Computed values

At the HSE06-D3(BJ) level, the band of the antisymmetric Hf-Cl stretch of Cl bonded to Hf (mixed with the torsion of OH bonded to Si; one mode per cell) at the reacting site before the step O-HfCl3* + H2 → O-HfHCl2* + HCl (earlier: HfCl4 binds at O-H and loses Cl as HCl) on (101) surface of α-cristobalite SiO₂ with 4.9 Q³ silanols/nm² (1.6 nm² supercell) (remark: such values missed their lab check in r2SCAN+rVV10; less sure, as it couples to atoms that were held) shows a harmonic wavenumber of 364 cm-1.
At the RPBE at r2SCAN's lattice level, substitutional N on the O site complexed with a Zn vacancy defect in wurtzite ZnO (charge +1, C1 symmetry, local vibrational mode: the highest of 3, mainly a stretch of O-N) (remark: its lab check passed, but had no case like this; the defect's name may not fit its relaxed structure) shows a harmonic wavenumber of 1402 cm-1.